compound  space group  theory  remark  result
Rh₈Pd₄Te₅  I4/m  r2SCAN  -  B0 167 GPa
TlAlO2  Fd-3m  PBE  -  calculated bandgap energy 2.2 eV
LiNdTiO₄  P4/nmm  HSE06  4f levels left out  calculated direct band gap 4.15 eV
FeTiO3  Cc  a study of an altermagnet's splitting in HSE06 (with r2SCAN+U's k-mesh correction)  from a coarse k-mesh  average altermagnetic splitting ⟨ΔE⟩ from HSE06 0.023 eV